[DFT (r2SCAN)] TiBeSi (space group P63/mmc): net magnetic moment μ = 0.00 μB/atom